{"compound": "CaLuAgTe₃ (calcium lutetium silver telluride)", "space_group": "R3m, rhombohedral", "system": "temperature: 300", "method": "Boltzmann equation in PET-MAD (on a structure that the potential relaxed and DFT didn't)", "phonon mean free path at 50% cumulative lattice thermal conductivity at 300 K (BTE, machine-learning potential) [nm]": 47.3}